cubic OsAl (space group Pm-3m, No. 221), V in solid solution, rich limits from the elemental reference phases or the onset of spontaneous vacancy formation, neglecting secondary compound phases | DFT-r2SCAN (remark: this method missed its lab check; this route is in doubt) | equilibrium E$_a$ for Os-vacancy-assisted diffusion from the ground-state site, Os-rich 5.44 eV | Q (V_Al mechanism, equilibrium, Os-rich, from the most stable site) 7.12 eV | Q (V_Os mechanism, equilibrium, Al-rich, from the most stable site) 2.80 eV | equilibrium E$_a$ for Al-vacancy-assisted diffusion from the ground-state site, Al-rich 8.02 eV